[r²SCAN+U] CoNa₂Cl₂F₂ (C2/m, no. 12): total magnetic moment per atom = 0.43 μB per atom
[r2SCAN] Al₄Ga₃CuLa₂ (P4̄m2, no. 115): Cu–Al nearest-neighbor distance = 2.52 Å, Ga–Al nearest-neighbor distance = 2.52 Å, La–Ga nearest-neighbor distance = 3.30 Å
[r2SCAN] Sn₃Mg₆La₂ (P6̄2m, no. 189): average La Bader charge = 1.41 e, average Mg Bader charge = 1.23 e, average Sn Bader charge = -2.80 e
[r2SCAN] V₂NaSbO₈ (C2/m, no. 12): electric field gradient (EFG) Vzz at sodium nuclei = 0.76 ×10²¹ V/m², ηQ(Na) = 0.54, magnitude of the Na quadrupole coupling constant = 1.90 MHz, frequency of the uppermost Na NQR line = 0.995 MHz, electric field gradient (EFG) Vzz at vanadium nuclei = 2.66 ×10²¹ V/m², ηQ(V) = 0.87
[r2SCAN] Nb3Pt2N (P4132): atomic volume = 14.5 Å^3/atom
[r²SCAN+rVV10] ScMgTlCl₆ (P3̄1c, no. 163): number of 6s electrons per thallium atom in filled states = 2.0, Tl 6s-band center vs. VBM (occupied states) = -2.71 eV, number of 6p electrons per thallium atom in filled states = 0.7, number of 3d electrons per scandium atom in filled states = 1.5, number of 3p electrons per chlorine atom in filled states = 5.6, Cl 3p-band center vs. VBM (occupied states) = -2.10 eV
[r2SCAN] Rh₄MgSr₂P₃ (P4̄m2, no. 115): optical reflectivity R at 450 nm = 47 %, optical reflectivity R at 550 nm = 54 %, optical reflectivity R at 633 nm = 51 %, optical reflectivity R at 650 nm = 52 %
[HSE06] TiMnSr₂O₆ (Fm3̄m, no. 225): calculated band gap Eg = 2.68 eV
[r²SCAN+rVV10] Ti₂Ra₃S₇ (I4/mmm, no. 139): average Bader volume of Ra = 29.3 Å3, average Bader volume of Ti = 8.9 Å3, average Bader volume of S = 27.6 Å3
[r2SCAN] SrCu9Ga4 (I4/mcm): lightness in the CIE L*a*b* color space = 81, a* (CIELAB colour) = -3, colour coordinate b* = -1, C* value in CIELAB color space = 3
[r²SCAN+rVV10] Sr6Sb2AsP (P21/c): calculated direct band gap with SOC = 1.30 eV
[r2SCAN] ZrSi₂ (Fddd, no. 70): shear modulus μ = 101 GPa, Young's modulus E = 243 GPa, ν = 0.20, theoretical density = 4.92 g/cm3, inverse volume compressibility = 131 GPa, universal elastic anisotropy index = 0.37 [lab value: ZrSi2 (Cmcm): Young's modulus = 259.97 GPa, Poisson's ratio = 0.22, density = 4.9 g/cm³ (theoretical density)]